{"compound": "NiCuSn2", "space_group": "P-3m1", "system": "(10-10) surface, 13.9 Å film", "method": "r2SCAN", "E_vac − EF [eV]": 4.4}
{"compound": "BiPd4Pt(0 1 0) surface", "space_group": "C2/m", "system": "8.5 Å thick", "method": "MS0", "E_vac − EF [eV]": 4.7}